Computed values

Calculations on La₂Rh₄AgSn₃ (space group C222) with r2SCAN-L yield a D(E) averaged from about 0.4 eV below to about 0.4 eV above E_F of 0.592 states/eV per atom.

Calculations on the (110) surface of Hf3Zr2CN4 (space group I4/mmm) (6.8 Å film) with HSE06 (remark: doubtful: it includes the strain energy of another functional's geometry) yield an E_surf of 1.55 J m⁻².